crystal, space group, case, method, remark, result
TaN, P-6m2, "WC-type crystal, [10-10] compressive loading, cell otherwise free to relax", r2SCAN meta-GGA, -, "minimum phonon frequency over q-points commensurate with a small supercell at a compressive strain of 16% (excluding acoustic modes at Γ, imaginary given as negative) 3.64 THz"
MoSi2, I4/mmm, "C11b phase, under uniaxial tensile stress along [100]", r2SCAN meta-GGA, past the first instability in r2SCAN, "lowest phonon frequency at 15% tensile strain (small-supercell wavevectors, translational modes excluded, negative if imaginary) -1.06 THz"